Relaxed structures from a DFT study of these cases:
- an O vacancy with added 2 H near the interface of SiO2 on 4H-SiC(11-20)
- an O vacancy near the interface of SiO2 on 4H-SiC(11-20)

They can include metastable forms and reference structures, such as a clean host or a free molecule. Learned potentials proposed many of the starting structures, and made any amorphous part.

A periodic cell (C80H6O56Si106), relaxed in r2SCAN:
248
Lattice="10.6618 0 0 0 10.0772 0 0.455 0.5969 26.1351" pbc="T T T"
C 8.104 2.124 0.518
Si 2.805 0.172 0.625
C 2.828 2.094 0.58
C 6.417 9.532 0.607
Si 8.119 0.222 0.707
Si 4.574 5.205 0.725
C 4.557 7.093 0.662
C 10.055 7.23 0.729
Si 6.348 7.636 0.661
Si 1.022 2.641 0.759
Si 6.331 2.734 0.766
C 0.935 4.538 0.778
C 6.338 4.606 0.813
Si 9.924 5.359 0.781
C 1.09 9.522 0.755
Si 1.182 7.676 0.879
Si 9.024 2.733 2.133
Si 0.127 0.174 2.222
Si 5.45 0.154 2.16
Si 3.701 2.674 2.185
C 3.688 4.558 2.243
C 7.275 7.112 2.219
Si 9.051 7.774 2.228
C 3.677 9.623 2.197
C 9.015 9.662 2.224
C 5.465 2.042 2.254
C 0.123 2.058 2.255
C 9.03 4.624 2.266
Si 1.914 5.165 2.289
Si 7.252 5.227 2.306
Si 3.722 7.718 2.252
C 1.985 7.036 2.367
C 2.798 2.057 3.741
C 8.139 2.085 3.718
C 6.361 9.613 3.722
Si 2.804 0.165 3.75
Si 8.132 0.191 3.757
Si 1.016 2.677 3.793
Si 6.355 2.679 3.78
C 1.02 4.558 3.819
C 6.353 4.569 3.812
Si 4.581 5.196 3.786
Si 9.914 5.209 3.806
C 4.615 7.097 3.776
C 9.919 7.111 3.78
Si 1.04 7.716 3.822
Si 6.384 7.729 3.764
C 1.031 9.606 3.763
Si 0.139 0.158 5.31
Si 5.469 0.157 5.283
C 0.135 2.049 5.326
C 5.469 2.05 5.31
Si 3.69 2.673 5.297
Si 9.023 2.683 5.293
C 3.692 4.563 5.322
C 9.024 4.57 5.333
Si 1.917 5.192 5.343
Si 7.247 5.198 5.336
C 1.926 7.089 5.349
C 7.258 7.094 5.309
Si 3.704 7.714 5.312
Si 9.029 7.723 5.316
C 3.693 9.604 5.295
C 9.019 9.615 5.298
Si 8.135 0.155 6.841
C 2.802 2.046 6.843
C 8.134 2.05 6.838
Si 6.355 2.669 6.849
C 4.589 7.084 6.847
Si 6.365 7.71 6.845
C 6.358 9.598 6.827
Si 2.805 10.228 6.842
Si 1.025 2.67 6.869
C 1.028 4.558 6.879
C 6.359 4.559 6.867
Si 4.583 5.188 6.862
Si 9.915 5.192 6.868
C 9.919 7.089 6.855
Si 1.034 7.71 6.874
C 1.027 9.599 6.852
C 5.468 2.038 8.381
C 10.799 2.043 8.414
Si 3.689 2.661 8.391
Si 9.023 2.666 8.39
C 3.694 4.55 8.403
C 9.027 4.554 8.401
Si 1.919 5.184 8.417
Si 7.25 5.184 8.401
C 1.923 7.08 8.408
C 7.255 7.078 8.382
Si 3.7 7.702 8.384
Si 9.03 7.705 8.393
C 3.691 9.591 8.383
C 9.022 9.594 8.381
Si 5.469 10.22 8.373
Si 10.799 10.226 8.396
C 2.795 2.03 9.93
C 8.136 2.034 9.93
Si 6.354 2.656 9.919
C 6.364 4.544 9.938
Si 4.585 5.172 9.944
Si 9.92 5.178 9.938
C 4.593 7.069 9.91
C 9.926 7.073 9.929
Si 1.035 7.7 9.944
Si 6.372 7.692 9.919
C 1.02 9.592 9.938
C 6.356 9.581 9.909
Si 2.797 10.215 9.928
Si 8.133 10.215 9.92
Si 1.024 2.662 9.965
C 1.032 4.549 9.96
C 5.453 2.023 11.435
C 7.288 7.053 11.447
Si 3.703 7.682 11.44
Si 5.452 10.206 11.44
C 10.805 2.048 11.537
Si 3.678 2.643 11.472
Si 9.027 2.651 11.475
C 3.687 4.526 11.484
C 9.04 4.538 11.477
Si 1.922 5.176 11.505
Si 7.26 5.161 11.479
C 1.927 7.072 11.48
Si 9.055 7.695 11.47
C 3.68 9.576 11.47
C 9.021 9.583 11.456
Si 10.796 10.225 11.484
C 4.647 6.992 12.905
C 2.799 2.028 13.025
C 8.094 1.998 12.995
Si 6.336 2.624 12.972
C 6.361 4.513 13.01
Si 4.592 5.116 13.024
Si 9.924 5.19 13.012
C 9.948 7.073 13.025
Si 1.072 7.709 13.036
Si 6.388 7.669 12.954
C 6.327 9.544 12.954
C 1.006 9.591 13.023
Si 2.776 10.216 13.019
Si 8.092 10.174 12.984
Si 1.051 2.692 13.107
C 1.078 4.588 13.094
C 5.447 1.916 14.431
Si 3.853 7.639 14.396
Si 8.956 2.695 14.458
C 8.98 4.568 14.53
C 7.237 7.101 14.539
Si 9.005 7.643 14.547
C 3.725 9.472 14.483
C 8.982 9.503 14.478
Si 5.456 10.158 14.497
Si 10.691 10.177 14.519
C 10.699 2 14.601
Si 3.708 2.602 14.57
Si 7.134 5.216 14.604
C 2.073 7.173 14.565
C 3.777 4.507 14.679
Si 2 5.293 14.651
H 5.99 2.203 15.321
H 8.491 9.893 15.377
O 4.785 7.229 15.726
H 3.025 2.079 15.771
O 3.089 9.442 15.823
O 6.198 9.473 15.81
O 0.941 5.019 15.86
Si 9.994 5.274 15.945
O 9.688 6.884 15.881
O 0.577 9.453 15.873
O 8.426 2.313 16.009
O 0.332 2.386 16.007
Si 6.304 7.842 15.971
Si 1.796 8.39 15.986
Si 5.138 4.681 16.095
H 6.562 3.035 16.807
O 5.631 3.28 16.864
Si 9.702 2.766 16.967
O 9.583 4.383 17.255
O 6.941 7.483 17.425
O 1.64 7.624 17.39
O 4.404 5.267 17.457
O 9.732 2.018 18.36
Si 4.533 4.587 18.932
Si 7.138 8.169 18.904
Si 1.665 7.931 18.976
O 8.548 8.975 18.951
O 3.848 3.141 19.144
O 5.816 9.073 19.09
O 3.192 8.348 19.247
O 0.533 9.041 19.314
O 6.076 4.496 19.4
O 3.963 0.636 19.598
Si 9.311 2.178 19.914
O 3.761 5.571 19.946
O 1.373 6.634 19.906
Si 4.403 9.202 19.856
O 7.768 2.606 20.02
Si 9.756 9.297 20.005
Si 3.349 1.99 20.146
O 1.733 2.065 20.203
O 7.208 7.167 20.155
O 9.583 0.73 20.535
Si 6.89 3.816 20.617
O 10.184 3.265 20.718
Si 2.449 5.842 20.835
Si 1.02 3.05 21.276
O 7.78 4.96 21.308
O 1.758 4.487 21.366
O 9.676 8.447 21.369
O 4.581 8.758 21.404
Si 7.174 6.424 21.59
O 3.74 2.064 21.716
O 5.928 3.309 21.783
O 5.644 6.442 22.133
O 2.989 6.73 22.086
Si 4.409 7.468 22.376
Si 5.024 2.313 22.644
O 1.038 2.359 22.752
O 8.095 7.049 22.759
Si 8.969 8.402 22.817
O 5.85 0.973 22.972
O 7.956 9.617 23.126
Si 7.145 0.696 23.909
O 8.049 2.047 23.925
O 4.458 7.966 23.909
O 10.132 8.323 23.947
O 4.557 2.967 24.033
O 10.036 3.772 24.039
Si 0.864 3.154 24.149
O 2.225 4.048 24.34
O 7.591 4.578 24.431
Si 8.638 3.314 24.741
Si 3.64 3.697 25.122
Si 3.978 8.375 25.383
Si 10.308 8.995 25.399
O 6.463 10.484 25.377
O 4.31 5.125 25.54
Si 7.771 5.806 25.504
O 7.456 7.429 25.468
O 0.979 9.963 25.525
O 3.877 10.012 25.488
O 9.158 10.13 25.524
O 0.771 2.461 25.618
H 6.015 2.894 25.738
O 9.381 5.654 25.679
O 2.49 7.756 25.696
H 1.917 5.536 26.046

A periodic cell (C80H6O56Si106, charge -1, net moment 1 μB), relaxed in r2SCAN:
248
Lattice="10.6618 0 0 0 10.0772 0 0.455 0.5969 26.1351" pbc="T T T"
C 8.111 2.126 0.508
Si 2.813 0.172 0.625
C 2.836 2.094 0.573
C 6.424 9.535 0.599
Si 8.128 0.223 0.704
Si 4.583 5.206 0.725
C 4.564 7.092 0.658
C 10.062 7.232 0.726
Si 6.353 7.639 0.661
C 1.098 9.523 0.747
Si 1.031 2.644 0.759
Si 6.337 2.734 0.763
C 0.944 4.541 0.77
C 6.347 4.606 0.81
Si 9.932 5.361 0.781
Si 1.19 7.678 0.88
Si 9.032 2.734 2.128
Si 5.458 0.15 2.156
Si 0.138 0.175 2.217
C 5.472 2.041 2.245
C 0.13 2.058 2.247
Si 3.707 2.676 2.183
C 3.697 4.559 2.237
C 7.281 7.114 2.214
Si 9.056 7.777 2.23
C 3.685 9.622 2.191
C 9.023 9.664 2.218
C 9.04 4.624 2.26
Si 1.922 5.165 2.287
Si 7.261 5.23 2.306
Si 3.733 7.721 2.253
C 1.992 7.038 2.365
Si 2.812 0.167 3.744
C 2.805 2.057 3.732
C 8.146 2.086 3.707
C 6.368 9.615 3.716
Si 8.137 0.191 3.757
Si 1.025 2.677 3.786
Si 6.362 2.681 3.775
C 1.029 4.558 3.813
C 6.362 4.571 3.805
Si 4.59 5.197 3.784
Si 9.922 5.212 3.804
C 4.62 7.098 3.776
C 9.924 7.112 3.776
Si 1.043 7.718 3.825
Si 6.389 7.733 3.761
C 1.038 9.607 3.754
Si 0.144 0.154 5.306
Si 5.478 0.16 5.279
C 0.141 2.048 5.315
C 5.474 2.051 5.3
Si 3.697 2.674 5.289
Si 9.028 2.685 5.287
C 3.7 4.563 5.316
C 9.03 4.571 5.326
Si 1.925 5.195 5.342
Si 7.254 5.199 5.333
C 1.93 7.089 5.346
C 7.261 7.096 5.307
Si 3.707 7.716 5.314
Si 9.035 7.726 5.315
C 3.699 9.605 5.289
C 9.026 9.615 5.293
Si 8.139 0.157 6.833
C 2.807 2.046 6.831
C 8.137 2.05 6.827
Si 6.361 2.67 6.839
C 4.593 7.084 6.844
Si 6.367 7.712 6.845
C 1.032 9.6 6.847
C 6.363 9.598 6.821
Si 2.809 10.227 6.839
Si 1.028 2.672 6.861
C 1.035 4.559 6.871
C 6.365 4.559 6.861
Si 4.588 5.191 6.859
Si 9.922 5.191 6.862
C 9.921 7.088 6.854
Si 1.037 7.713 6.869
C 5.471 2.037 8.369
C 10.801 2.043 8.402
Si 3.692 2.663 8.383
Si 9.028 2.667 8.376
C 3.699 4.551 8.395
C 9.032 4.554 8.393
Si 1.925 5.183 8.409
Si 7.256 5.186 8.398
C 1.924 7.08 8.405
C 7.258 7.078 8.379
Si 3.702 7.704 8.379
Si 9.031 7.706 8.391
C 3.694 9.592 8.38
C 9.026 9.594 8.376
Si 5.471 10.219 8.367
Si 10.803 10.228 8.389
C 2.796 2.029 9.919
C 8.138 2.034 9.918
Si 6.354 2.657 9.909
C 6.368 4.543 9.931
Si 4.589 5.168 9.935
Si 9.921 5.18 9.932
C 4.593 7.067 9.909
C 9.928 7.072 9.927
Si 1.037 7.701 9.939
Si 6.373 7.693 9.912
C 1.023 9.592 9.932
C 6.358 9.581 9.904
Si 2.799 10.215 9.919
Si 8.135 10.215 9.912
Si 1.027 2.663 9.95
C 1.035 4.549 9.953
C 5.453 2.022 11.425
C 7.288 7.052 11.444
Si 3.702 7.682 11.434
Si 5.452 10.207 11.431
C 10.806 2.047 11.524
Si 3.68 2.645 11.456
Si 9.027 2.653 11.464
C 3.687 4.526 11.476
C 9.041 4.538 11.468
Si 1.922 5.178 11.499
Si 7.262 5.16 11.469
C 1.927 7.072 11.476
Si 9.054 7.696 11.462
C 3.68 9.575 11.466
C 9.021 9.584 11.451
Si 10.795 10.225 11.474
C 4.647 6.992 12.901
Si 6.388 7.67 12.947
C 6.327 9.544 12.949
C 2.798 2.029 13.014
C 8.092 1.998 12.985
Si 6.335 2.626 12.957
C 6.357 4.514 13.003
Si 4.587 5.118 13.016
Si 9.925 5.185 12.999
C 9.948 7.07 13.022
Si 1.071 7.709 13.026
C 1.005 9.59 13.018
Si 2.776 10.216 13.01
Si 8.092 10.174 12.975
Si 1.049 2.693 13.095
C 1.078 4.587 13.086
C 5.446 1.919 14.421
Si 8.957 2.698 14.441
Si 3.85 7.642 14.387
C 8.976 4.569 14.521
C 7.235 7.101 14.534
Si 9.003 7.642 14.537
C 3.724 9.475 14.477
C 8.981 9.502 14.473
Si 5.456 10.16 14.486
Si 10.689 10.176 14.509
C 10.699 1.998 14.592
Si 3.705 2.604 14.556
Si 7.13 5.216 14.596
Si 1.997 5.29 14.636
C 2.072 7.173 14.56
C 3.771 4.506 14.673
H 5.992 2.207 15.309
H 8.49 9.893 15.371
O 4.781 7.236 15.725
H 3.027 2.079 15.76
O 3.087 9.444 15.821
O 6.195 9.476 15.805
O 0.936 5.023 15.85
Si 9.989 5.275 15.931
O 9.683 6.886 15.878
O 0.573 9.454 15.869
O 8.424 2.315 15.998
O 0.331 2.385 16.002
Si 6.302 7.845 15.959
Si 1.794 8.392 15.973
Si 5.133 4.684 16.077
H 6.563 3.042 16.784
O 5.633 3.289 16.862
Si 9.698 2.77 16.952
O 9.582 4.385 17.248
O 4.401 5.268 17.448
O 6.938 7.491 17.42
O 1.643 7.629 17.384
O 9.725 2.024 18.35
Si 4.54 4.588 18.917
Si 7.142 8.174 18.895
O 8.554 8.979 18.947
Si 1.671 7.934 18.965
O 3.857 3.141 19.142
O 5.823 9.081 19.094
O 3.199 8.348 19.243
O 0.541 9.046 19.311
O 6.082 4.502 19.392
O 3.962 0.637 19.592
Si 9.313 2.183 19.904
O 3.767 5.57 19.936
O 1.379 6.638 19.898
Si 4.407 9.205 19.853
O 7.77 2.609 20.022
Si 9.762 9.301 19.999
Si 3.354 1.992 20.143
O 7.214 7.17 20.145
O 1.739 2.07 20.199
O 9.589 0.736 20.526
Si 6.892 3.823 20.611
O 10.189 3.269 20.707
Si 2.457 5.845 20.825
Si 1.023 3.054 21.271
O 7.783 4.967 21.301
O 1.762 4.492 21.355
O 9.687 8.453 21.364
O 4.581 8.763 21.402
Si 7.179 6.431 21.582
O 3.748 2.061 21.712
O 5.923 3.323 21.774
O 5.648 6.45 22.124
O 2.995 6.733 22.076
Si 4.413 7.473 22.375
Si 5.032 2.318 22.641
O 1.043 2.365 22.746
O 8.101 7.058 22.747
Si 8.978 8.409 22.813
O 5.868 0.983 22.957
O 7.968 9.627 23.11
Si 7.161 0.706 23.902
O 8.063 2.058 23.91
O 4.459 7.967 23.906
O 10.138 8.326 23.942
O 4.563 2.968 24.027
O 10.047 3.779 24.032
Si 0.874 3.16 24.147
O 2.238 4.051 24.328
O 7.604 4.586 24.423
Si 8.648 3.321 24.741
Si 3.649 3.697 25.124
Si 3.984 8.376 25.386
Si 10.315 8.996 25.4
O 6.476 10.492 25.363
O 4.322 5.126 25.533
Si 7.779 5.808 25.506
O 7.462 7.431 25.463
O 0.986 9.963 25.514
O 3.886 10.013 25.481
O 9.163 10.132 25.514
O 0.781 2.466 25.611
H 6.025 2.903 25.729
O 9.39 5.658 25.674
O 2.495 7.757 25.692
H 1.927 5.54 26.039

A periodic cell (C80H6O56Si106, charge -1, net moment 1 μB), relaxed in r2SCAN:
248
Lattice="10.6618 0 0 0 10.0772 0 0.455 0.5969 26.1351" pbc="T T T"
C 8.113 2.126 0.508
Si 2.813 0.172 0.627
C 2.837 2.094 0.574
C 6.425 9.536 0.597
Si 8.129 0.222 0.703
Si 4.585 5.206 0.726
C 4.566 7.092 0.659
C 10.063 7.231 0.724
Si 6.354 7.64 0.663
C 1.099 9.522 0.746
Si 1.031 2.643 0.759
Si 6.339 2.733 0.763
C 0.945 4.539 0.77
C 6.348 4.606 0.81
Si 9.933 5.36 0.781
Si 1.192 7.677 0.879
Si 9.033 2.732 2.129
Si 5.458 0.146 2.155
Si 0.14 0.173 2.216
C 5.473 2.038 2.245
C 0.131 2.056 2.245
Si 3.708 2.674 2.184
C 3.697 4.557 2.237
C 7.282 7.112 2.213
Si 9.057 7.775 2.23
C 3.686 9.62 2.191
C 9.024 9.663 2.217
C 9.04 4.623 2.26
Si 1.923 5.164 2.287
Si 7.262 5.229 2.306
Si 3.735 7.72 2.254
C 1.992 7.036 2.364
Si 2.812 0.164 3.743
C 2.806 2.055 3.732
C 8.147 2.083 3.706
C 6.368 9.613 3.715
Si 8.136 0.188 3.757
Si 1.025 2.674 3.786
Si 6.363 2.678 3.775
C 1.029 4.555 3.813
C 6.362 4.568 3.805
Si 4.59 5.195 3.784
Si 9.922 5.209 3.804
C 4.62 7.095 3.777
C 9.923 7.109 3.775
Si 1.043 7.716 3.825
Si 6.389 7.731 3.76
C 1.039 9.604 3.753
Si 0.144 0.148 5.305
Si 5.479 0.156 5.278
C 0.141 2.043 5.314
C 5.475 2.047 5.3
Si 3.698 2.67 5.289
Si 9.029 2.68 5.286
C 3.7 4.559 5.316
C 9.03 4.567 5.325
Si 1.925 5.191 5.341
Si 7.254 5.195 5.334
C 1.93 7.084 5.345
C 7.261 7.092 5.307
Si 3.707 7.712 5.314
Si 9.035 7.723 5.314
C 3.699 9.601 5.289
C 9.026 9.611 5.292
C 2.808 2.04 6.831
C 8.138 2.044 6.826
Si 6.362 2.665 6.839
C 4.592 7.079 6.844
Si 6.366 7.707 6.845
C 1.032 9.595 6.847
C 6.363 9.593 6.821
Si 2.809 10.222 6.839
Si 8.139 10.229 6.831
Si 1.029 2.666 6.86
C 1.035 4.553 6.87
C 6.364 4.554 6.862
Si 4.588 5.186 6.858
Si 9.921 5.186 6.862
C 9.92 7.083 6.854
Si 1.036 7.708 6.867
C 5.471 2.03 8.368
C 10.802 2.036 8.401
Si 3.692 2.656 8.381
Si 9.028 2.66 8.376
C 3.698 4.544 8.395
C 9.031 4.547 8.393
Si 1.923 5.177 8.409
Si 7.254 5.179 8.398
C 1.923 7.074 8.404
C 7.257 7.071 8.38
Si 3.702 7.698 8.379
Si 9.03 7.699 8.391
C 3.694 9.585 8.379
C 9.026 9.587 8.375
Si 5.471 10.21 8.367
Si 10.803 10.221 8.387
C 2.796 2.022 9.918
C 8.139 2.026 9.915
Si 6.355 2.648 9.908
Si 1.028 2.655 9.95
C 6.366 4.536 9.933
Si 4.588 5.162 9.935
Si 9.919 5.172 9.932
C 4.591 7.06 9.908
C 9.926 7.064 9.926
Si 1.035 7.694 9.938
Si 6.372 7.686 9.913
C 1.022 9.584 9.931
C 6.358 9.573 9.904
Si 2.799 10.208 9.917
Si 8.135 10.206 9.912
C 1.033 4.541 9.952
C 5.454 2.013 11.423
C 7.286 7.042 11.446
Si 3.7 7.675 11.433
C 9.021 9.573 11.45
Si 5.452 10.198 11.431
C 10.807 2.039 11.523
Si 3.682 2.636 11.454
Si 9.027 2.642 11.462
C 3.685 4.518 11.476
C 9.037 4.528 11.468
Si 1.919 5.17 11.497
Si 7.259 5.151 11.473
C 1.924 7.063 11.476
Si 9.053 7.686 11.463
C 3.679 9.567 11.466
Si 10.795 10.216 11.473
C 4.643 6.985 12.9
C 6.328 9.532 12.95
C 2.801 2.021 13.011
C 8.095 1.985 12.979
Si 6.338 2.613 12.957
C 6.352 4.502 13.009
Si 4.583 5.111 13.015
Si 9.917 5.174 13.001
C 9.944 7.059 13.024
Si 1.067 7.701 13.025
Si 6.387 7.656 12.951
C 1.004 9.581 13.016
Si 2.776 10.207 13.009
Si 8.093 10.162 12.974
Si 1.052 2.683 13.093
C 1.071 4.579 13.083
C 5.458 1.913 14.424
Si 8.961 2.675 14.44
Si 3.848 7.635 14.386
Si 3.716 2.599 14.543
C 8.97 4.55 14.523
C 7.228 7.078 14.543
Si 8.998 7.626 14.542
C 3.726 9.47 14.477
C 8.979 9.488 14.473
Si 5.46 10.156 14.485
Si 10.688 10.168 14.507
C 10.712 1.988 14.585
Si 7.121 5.186 14.612
Si 1.985 5.285 14.63
C 2.069 7.168 14.56
C 3.754 4.506 14.669
H 6.023 2.22 15.306
H 8.488 9.885 15.369
O 4.775 7.226 15.725
H 3.042 2.076 15.755
O 3.087 9.44 15.822
O 6.19 9.466 15.806
O 0.933 5.017 15.85
Si 9.982 5.255 15.933
O 9.677 6.868 15.882
O 0.572 9.447 15.869
O 8.451 2.259 15.975
O 0.341 2.378 15.995
Si 6.296 7.835 15.961
Si 1.792 8.387 15.971
Si 5.092 4.665 16.086
O 5.575 3.231 16.791
Si 9.689 2.743 16.939
O 9.579 4.36 17.244
H 4.931 2.686 17.259
O 6.929 7.496 17.428
O 1.645 7.631 17.387
O 4.424 5.3 17.475
O 9.731 2.009 18.347
Si 4.548 4.637 18.948
Si 7.139 8.191 18.893
O 8.553 8.993 18.945
Si 1.668 7.951 18.965
O 3.911 3.144 19.095
O 5.821 9.105 19.091
O 3.199 8.359 19.246
O 0.541 9.066 19.306
O 6.086 4.532 19.414
O 3.952 0.654 19.577
Si 9.314 2.189 19.894
O 1.372 6.662 19.908
Si 4.405 9.222 19.851
O 7.773 2.625 20.022
O 3.744 5.565 19.974
Si 9.761 9.314 19.998
Si 3.371 2.022 20.13
O 7.205 7.194 20.148
O 1.761 2.135 20.181
O 9.588 0.747 20.533
Si 6.911 3.843 20.62
O 10.189 3.278 20.698
Si 2.432 5.874 20.853
Si 1.019 3.08 21.273
O 7.799 4.993 21.3
O 1.731 4.528 21.389
O 9.689 8.459 21.359
O 4.578 8.787 21.401
Si 7.178 6.451 21.582
O 3.774 2.101 21.691
O 5.951 3.346 21.791
O 5.643 6.466 22.115
O 2.986 6.768 22.089
Si 4.414 7.495 22.378
Si 5.049 2.336 22.641
O 1.05 2.37 22.737
O 8.095 7.076 22.75
Si 8.982 8.42 22.81
O 5.873 0.993 22.951
O 7.974 9.641 23.102
Si 7.164 0.713 23.9
O 8.065 2.064 23.91
O 4.471 7.982 23.908
O 10.141 8.331 23.938
O 4.564 2.972 24.026
O 10.051 3.779 24.028
Si 0.877 3.16 24.145
O 2.241 4.05 24.326
O 7.606 4.589 24.421
Si 8.652 3.325 24.742
Si 3.65 3.698 25.127
Si 3.988 8.38 25.39
Si 10.317 8.997 25.399
O 6.479 10.493 25.359
O 4.323 5.128 25.534
Si 7.78 5.809 25.507
O 7.463 7.431 25.463
O 0.988 9.962 25.512
O 3.888 10.016 25.483
O 9.165 10.133 25.512
O 0.784 2.465 25.608
H 6.026 2.904 25.729
O 9.392 5.656 25.674
O 2.499 7.758 25.69
H 1.928 5.54 26.039

A periodic cell (C80H6O56Si106, charge -1, net moment 1 μB), relaxed in r2SCAN:
248
Lattice="10.6618 0 0 0 10.0772 0 0.455 0.5969 26.1351" pbc="T T T"
C 8.108 2.111 0.507
Si 2.81 0.159 0.615
C 2.836 2.08 0.57
C 4.558 7.078 0.644
C 6.416 9.52 0.596
Si 8.12 0.209 0.696
Si 4.58 5.19 0.708
C 10.057 7.22 0.719
Si 6.349 7.624 0.651
C 1.092 9.511 0.742
Si 1.03 2.631 0.75
Si 6.336 2.722 0.757
C 0.942 4.528 0.767
C 6.346 4.594 0.801
Si 9.93 5.349 0.768
Si 1.184 7.666 0.871
Si 5.455 0.142 2.15
Si 9.032 2.724 2.123
Si 0.134 0.167 2.211
C 5.473 2.033 2.248
C 0.132 2.051 2.247
Si 3.707 2.665 2.176
C 3.695 4.549 2.23
C 7.277 7.104 2.209
Si 3.728 7.712 2.24
Si 9.054 7.768 2.219
C 3.682 9.614 2.185
C 9.018 9.655 2.213
C 9.037 4.616 2.253
Si 1.921 5.158 2.277
Si 7.258 5.22 2.295
C 1.989 7.029 2.357
Si 2.811 0.158 3.74
C 2.808 2.052 3.737
C 8.148 2.081 3.711
C 6.365 9.61 3.715
Si 8.137 0.188 3.751
Si 1.025 2.672 3.785
Si 6.364 2.675 3.774
C 1.028 4.554 3.808
C 6.361 4.566 3.802
Si 4.589 5.194 3.774
Si 9.92 5.207 3.793
C 4.618 7.093 3.766
C 9.922 7.108 3.77
Si 1.044 7.715 3.814
Si 6.386 7.727 3.753
C 1.036 9.604 3.751
Si 0.147 0.155 5.3
Si 5.478 0.158 5.284
C 0.146 2.048 5.321
C 5.481 2.051 5.31
Si 3.702 2.673 5.294
Si 9.033 2.683 5.285
C 3.702 4.564 5.313
C 9.032 4.571 5.321
Si 1.927 5.195 5.33
Si 7.254 5.199 5.326
C 1.931 7.089 5.338
C 7.26 7.096 5.301
Si 3.708 7.716 5.302
Si 9.033 7.727 5.309
C 3.7 9.604 5.289
C 9.027 9.616 5.29
Si 2.82 0.157 6.841
C 2.817 2.051 6.845
C 8.146 2.052 6.834
C 4.593 7.09 6.841
C 9.924 7.094 6.845
Si 6.372 7.719 6.841
C 1.037 9.604 6.845
C 6.366 9.604 6.828
Si 8.143 10.231 6.834
Si 1.039 2.674 6.861
Si 6.366 2.673 6.851
C 1.041 4.563 6.864
C 6.367 4.562 6.86
Si 4.592 5.194 6.853
Si 9.926 5.199 6.85
Si 1.039 7.717 6.859
C 5.483 2.045 8.395
C 0.153 2.052 8.409
Si 3.704 2.668 8.395
Si 9.038 2.674 8.38
C 3.706 4.559 8.399
C 9.039 4.562 8.382
Si 1.931 5.194 8.396
Si 7.262 5.194 8.389
C 1.928 7.089 8.393
C 7.26 7.087 8.38
Si 3.705 7.716 8.381
Si 9.034 7.717 8.378
C 3.703 9.602 8.386
C 9.033 9.604 8.379
Si 0.149 10.237 8.393
Si 5.478 10.227 8.373
C 2.816 2.04 9.947
C 8.153 2.045 9.926
Si 6.371 2.663 9.935
C 1.047 4.561 9.937
C 6.378 4.553 9.926
Si 4.603 5.185 9.935
Si 9.93 5.192 9.91
C 4.601 7.081 9.909
C 9.933 7.087 9.917
Si 1.048 7.718 9.926
Si 6.377 7.709 9.914
C 1.034 9.606 9.932
C 6.365 9.597 9.924
Si 2.812 10.219 9.933
Si 8.15 10.229 9.918
Si 1.043 2.673 9.956
C 9.046 4.554 11.443
C 7.289 7.073 11.447
Si 3.708 7.709 11.422
C 5.477 2.035 11.476
C 10.827 2.063 11.533
Si 3.706 2.657 11.491
Si 9.041 2.666 11.463
C 3.716 4.543 11.486
Si 1.95 5.195 11.464
Si 7.265 5.176 11.455
C 1.937 7.088 11.465
Si 9.058 7.718 11.455
C 3.693 9.595 11.495
C 9.032 9.601 11.457
Si 5.466 10.223 11.471
Si 10.809 10.244 11.466
Si 9.969 5.206 12.939
C 4.662 7.018 12.905
C 8.112 2.012 12.991
Si 6.351 2.635 13.027
C 6.375 4.523 13.006
C 1.088 4.601 13.016
Si 4.609 5.15 13.028
C 9.957 7.092 13.003
Si 1.07 7.746 12.998
Si 6.406 7.7 12.959
C 1.026 9.618 13.012
C 6.341 9.577 13.003
Si 8.111 10.188 12.991
C 2.846 2.056 13.07
Si 1.083 2.703 13.095
Si 2.808 10.236 13.052
Si 9.008 2.702 14.428
C 9.094 4.572 14.438
Si 3.82 7.638 14.361
Si 7.329 5.181 14.482
Si 1.923 5.324 14.538
C 7.25 7.069 14.534
C 2.052 7.201 14.54
Si 9.019 7.661 14.529
C 3.755 9.462 14.544
C 9.003 9.52 14.488
Si 10.714 10.203 14.503
C 5.486 1.982 14.582
C 10.744 2.016 14.586
Si 3.726 2.673 14.637
Si 5.478 10.177 14.569
C 3.674 4.604 14.654
H 8.526 9.91 15.394
H 6.012 2.363 15.467
H 6.751 4.655 15.719
H 3.017 2.176 15.835
O 0.943 5.033 15.794
O 4.764 6.953 15.784
Si 10.006 5.284 15.902
O 9.692 6.895 15.859
O 6.135 9.332 15.852
O 3.15 9.353 15.907
O 0.624 9.511 15.861
O 8.471 2.316 15.955
O 0.359 2.403 15.993
Si 6.343 7.722 16.001
Si 1.78 8.393 15.995
Si 4.29 5.239 16.306
Si 9.707 2.78 16.94
O 5.361 4.359 17.117
O 9.588 4.401 17.204
O 1.562 7.618 17.371
O 6.917 7.386 17.47
O 3.365 5.405 17.618
O 9.744 2.045 18.338
Si 4.47 4.477 18.695
O 3.921 2.935 18.884
Si 7.134 8.15 18.921
O 8.584 8.886 18.91
Si 1.696 7.828 18.967
O 5.823 9.09 19.056
O 3.259 8.18 19.182
O 5.968 4.476 19.447
O 0.586 8.96 19.359
O 3.8 0.502 19.613
Si 4.393 9.123 19.827
Si 9.284 2.152 19.888
O 1.411 6.526 19.872
Si 3.366 1.972 20.036
O 7.746 2.596 19.975
O 3.745 5.211 20.028
Si 9.779 9.238 19.983
O 1.758 2.136 20.17
O 7.16 7.213 20.21
O 9.56 0.68 20.458
Si 6.865 3.818 20.579
O 10.156 3.187 20.755
Si 2.468 5.714 20.822
O 7.809 4.965 21.22
Si 1.005 3.023 21.294
O 9.662 8.421 21.363
O 4.609 8.676 21.367
O 1.637 4.491 21.478
O 3.842 2.137 21.579
Si 7.176 6.388 21.599
O 6.073 3.301 21.875
O 3.009 6.669 22.035
O 5.661 6.382 22.179
Si 4.414 7.403 22.359
Si 5.06 2.318 22.604
O 1.061 2.29 22.758
O 8.109 7.006 22.769
Si 8.962 8.373 22.813
O 5.829 0.942 22.956
O 7.942 9.584 23.118
Si 7.127 0.671 23.89
O 8.04 2.016 23.921
O 4.429 7.942 23.884
O 10.132 8.312 23.936
O 4.527 2.927 23.996
O 10.04 3.728 24.018
Si 0.871 3.116 24.138
O 2.22 4.026 24.34
O 7.602 4.558 24.42
Si 8.638 3.286 24.723
Si 3.644 3.672 25.103
Si 3.974 8.357 25.363
Si 10.311 8.983 25.389
O 6.456 10.461 25.363
O 4.322 5.099 25.522
Si 7.782 5.789 25.49
O 7.464 7.413 25.461
O 0.983 9.948 25.51
O 3.873 9.993 25.474
O 9.161 10.116 25.515
O 0.773 2.444 25.618
H 6.016 2.882 25.729
O 9.394 5.639 25.662
O 2.487 7.739 25.688
H 1.924 5.524 26.033
